Task: estimate the r2SCAN meta-GGA result for MgCdO₂ (space group I4̄2d, #122).
Answer: formation energy -2.00 eV/atom

Q: What does r2SCAN+rVV10 give for Pd₂BiTe (space group P6̄m2, #187)?
A: The density is 10.43 g/cm³, the energy above competing phases is -7 meV/atom, the cohesive energy is 3.85 eV/atom and the states at Fermi level is 0.46 per eV per atom.

Q: What does r2SCAN meta-GGA give for HeV₅₄ (space group P4̄m2, #115) (spin polarisation off)?
A: The volume is 13.1 Å³/atom.

Task: estimate the G₀W₀@r2SCAN result for Cd₄TeSe₂S (space group I4̄2m, #121).
Answer: calculated band gap by G0W0 1.77 eV